C18H8N4Se2 (space group C2/m, no. 12) by HSE06+D3(BJ) (remark: doubtful: it includes the strain energy of another functional's geometry) => formation energy 0.2 eV/atom
HfPt2Se5Te (space group P3m1) by HSE (remark: doubtful: it includes the strain energy of another functional's geometry) => formation energy -0.7 eV/atom
CoFe4Ni3 (space group R3m, no. 160) by MACE-MPA-0 (machine-learned potential) => formation energy 0.0 eV/atom
SbSe2 (space group P-3m1) by r2SCAN+rVV10 (remark: doubtful: it includes the strain energy of another functional's geometry) => formation energy -0.2 eV/atom
Ga2Hf3 (space group P4/mbm, no. 127) by r2SCAN+SOC (remark: doubtful: it includes the strain energy of another functional's geometry) => formation energy -0.5 eV/atom
Ti3Co3Ge2Si (space group P-62m) by AM05 (remark: doubtful: it includes the strain energy of another functional's geometry) => formation energy -0.7 eV/atom
La2Ag3Pd (space group Pmm2) by AM05 (remark: doubtful: it includes the strain energy of another functional's geometry) => formation energy -0.4 eV/atom
BeGeTe4Tl2 (space group I-42m, no. 121), I-42m ordering, 33% unlike pairs by vdW-DF2 (remark: doubtful: it includes the strain energy of another functional's geometry) => formation energy -0.1 eV/atom
Hf3FeNi2 (space group P4/mmm) by GGA-PBEsol => formation energy -0.4 eV/atom
Al2AsGaInSb3 (space group Pm, no. 6) by r2SCAN+D3(BJ) (remark: doubtful: it includes the strain energy of another functional's geometry) => formation energy -0.2 eV/atom
BGaIn2N4 (space group Amm2, no. 38) by PET-OMat-S (machine-learned potential) => formation energy 0.0 eV/atom
Al2As3B2N (space group Amm2, no. 38) by rSCAN (remark: doubtful: it includes the strain energy of another functional's geometry) => formation energy -0.1 eV/atom